Formula; Symmetry; Case; Method; Remark; Result
CuAu-I ordered InGaAs2; P-4m2; Ga on As's site, In and Ga in alternate (001) planes (the real alloy is mostly random), charge 0, atom: Ga with 2 Ga at 2.40 Å and 2 In at 2.74 to 2.75 Å, part of the defect; r2SCAN meta-GGA; -; QTAIM atomic charge of Ga in the ground state -0.05 e
Si; Fd-3m; (111) cleavage through a layer of substitutional Ga on Si sites, 1.95 Ga atoms/nm² (1 per 4 primitive surface cells), charge-neutral supercell, cleaved between atomic layers 2.36 Å apart, Ga on the relaxed cleavage surface; r2SCAN meta-GGA; -; "q_Bader(Ga) 0.18 e; shortest Ga-Si interatomic distance 2.334 angstrom; z(Ga) − z(topmost host atom) -0.25 angstrom"
amorphous InGaZnO4 with 6.9 OH per nm²; -; "surface Ga atom (bonded to 4 O, and to N of the adsorbate; 0.7 Å below the adsorbate-free surface's top heavy atom) beside intact adsorbed HfCp(NMe2)3, coverage 0.86 per nm²"; r2SCAN on r2SCAN+rVV10 geometries; "one small patch, and a learned potential made the glass; the surface is metastable, as it has a lower form"; "atoms-in-molecules (AIM) charge on Ga in the ground state 1.89 e; q_Bader(Ga) with the core hole (hole charge included) 2.26 e"
monoclinic Ga2O3; -; Ga_i-N_O associate, 0 charge state, on the oxygen site with 3 gallium neighbors between 1.84 and 1.94 Å; r2SCAN meta-GGA; -; "QTAIM charge of a single Ga atom 1.0 Å away from the defect centre 1.25 e; average partial charge from Bader analysis of 2 gallium atoms 2.1 Å away from the defect center 1.82 e; QTAIM charge of a single O atom 2.2 Å away from the defect centre -1.32 e; average partial charge from Bader analysis of 2 oxygen atoms 2.3 Å away from the defect center -1.31 e; QTAIM charge of a single Ga atom 2.7 Å away from the defect centre 1.94 e; average partial charge from Bader analysis of 2 gallium atoms 3.1 Å away from the defect center 1.92 e"
zinc-blende GaAs; F-43m; C on As's site, charge -1, atom: Ga with 1 C at 2.05 Å and 3 As at 2.52 Å, 2.0 Å from the defect; r2SCAN meta-GGA; -; "QTAIM atomic charge of Ga in the ground state 0.82 e; Ga Bader charge variation ΔQ with respect to the perfect lattice 0.15 e"
Ga atom inserted into amorphous SiO2; -; q = 0, ensemble mean over amorphous models, lowest-energy site in each; r2SCAN meta-GGA; a learned potential made the glass; "net atomic charge of Ga from Bader analysis 0.46 e; net spin moment 1 Bohr magnetons"
GaN; -; V_N-As_N associate, in the q = +3 charge state; r2SCAN meta-GGA; -; "QTAIM charge of a single Ga atom 3.7 Å away from the defect centre 1.51 e; QTAIM charge of a single N atom 3.9 Å away from the defect centre -1.60 e; average partial charge from Bader analysis of 2 nitrogen atoms 4.1 Å away from the defect center -1.58 e; average partial charge from Bader analysis of 2 nitrogen atoms 4.5 Å away from the defect center -1.59 e"
one Ga atom on free-standing graphene with a single C vacancy; -; where it lands; r2SCAN+rVV10; -; "net atomic charge of Ga from Bader analysis 1.19 e; Hirshfeld magnetic moment of Ga 0.00 Bohr magnetons; net spin moment 0 Bohr magnetons; nearest-neighbor Ga–C distance 1.83 angstrom"
bare Ru(0001) surface; -; "Ga atom (in C2H5Ga; bonded to C, and to 3 Ru of the surface) of reacted GaEt3 (split into C2H5Ga (on Ru) and 2 × C2H5 (on Ru)), surface concentration Γ = 0.99 nm⁻²"; r2SCAN on r2SCAN+rVV10 geometries; other products may be lower; "atoms-in-molecules (AIM) charge on Ga in the ground state 0.60 e; q_Bader(Ga) with the core hole (hole charge included) 0.47 e; Bader electrons gained by the adsorbate upon core-hole creation (overestimates the charge transfer) 1.10"
β-Si3N4(0001) slab terminated by 6.0 NH2 and 6.0 NH per square nanometer of surface; -; "Ga atom (in C2H7GaN; bonded to N and C, and to 2 N of the surface) of the adsorbed product of the step N-GaEt2* + NH3 → N-GaEt(NH2)* + C2H6 (earlier: GaEt3 binds at N-H and loses Et as C2H6), surface concentration Γ = 0.67 nm⁻²"; r2SCAN on r2SCAN+rVV10 geometries; the product may have lower forms; "atoms-in-molecules (AIM) charge on Ga in the ground state 1.55 e; q_Bader(Ga) with the core hole (hole charge included) 1.85 e; Bader electrons gained by the adsorbate upon core-hole creation (overestimates the charge transfer) 0.36"
AlN; P63mc; Ga replacing Al at the I1 fault, (0001) plane,, in the q = 0 charge state; r2SCAN meta-GGA; -; "QTAIM charge of Ga in the site adjacent to the fault plane 1.65 e; nearest-neighbour distance of Ga at the site closest to the fault plane 1.94 angstrom; Bader charge of Ga far from the fault 1.66 e; nearest-neighbor distance of Ga far from the fault 1.94 angstrom; relaxation volume Ω_rel in the bulk-like region distant from the fault 1.9 Å^3"
GaP; -; Cl_P, charge +2, atom: Ga with 3 P at 2.31 Å and 1 Cl at 2.68 Å, 2.7 Å from the defect; r2SCAN meta-GGA; -; "QTAIM atomic charge of Ga in the ground state 0.83 e; Ga Bader charge variation ΔQ with respect to the perfect lattice 0.03 e"
borosilicate glass with four B for every 15 Si, containing one interstitial Ga atom; -; q = +2, ensemble mean over amorphous models, lowest-energy site in each; r2SCAN meta-GGA; the glass is a bond-switching model; "net atomic charge of Ga from Bader analysis 1.45 e; net spin moment 1 Bohr magnetons"
α-Al2O3; -; V_Al-Ga_Al associate, charge -3, atom: Ga with 6 O at 1.80 to 2.18 Å, part of the defect; r2SCAN meta-GGA; -; QTAIM atomic charge of Ga in the ground state 1.99 e
single Ga atom on freestanding pristine monolayer GaSe; -; at its landing site; r2SCAN+rVV10; -; "net atomic charge of Ga from Bader analysis 0.45 e; Hirshfeld magnetic moment of Ga 0.28 Bohr magnetons; net spin moment 1 Bohr magnetons; nearest-neighbor Ga–Se distance 2.86 angstrom"
extra Ga atom in amorphous sp²-bonded BN; -; q = +1, ensemble mean over amorphous models, lowest-energy site in each; r2SCAN meta-GGA; the glass is a bond-switching model; "net atomic charge of Ga from Bader analysis 0.93 e; net spin moment 0 Bohr magnetons"
bare (100) face of MgO; -; Ga atom (bonded to 3 C, and to O of the surface) of intact adsorbed GaMe3, surface concentration Γ = 0.71 nm⁻²; r2SCAN on r2SCAN+rVV10 geometries; -; "atoms-in-molecules (AIM) charge on Ga in the ground state 1.31 e; q_Bader(Ga) with the core hole (hole charge included) 1.58 e; Bader electrons gained by the adsorbate upon core-hole creation (overestimates the charge transfer) 0.19"
Ga atom inserted into amorphous AlN; -; q = +3, ensemble mean over amorphous models, lowest-energy site in each; r2SCAN meta-GGA; a learned potential made the glass; "net atomic charge of Ga from Bader analysis 1.60 e; net spin moment 0 Bohr magnetons"
single Ga atom on suspended monolayer h-BN with a six-atom nanopore (one ring missing), 6 rim atoms each saturated by one H; -; at its landing site; r2SCAN+rVV10; -; "net atomic charge of Ga from Bader analysis 0.24 e; Hirshfeld magnetic moment of Ga 0.56 Bohr magnetons; net spin moment 1 Bohr magnetons; nearest-neighbor Ga–H distance 2.07 angstrom; nearest-neighbor Ga–B distance 2.48 angstrom"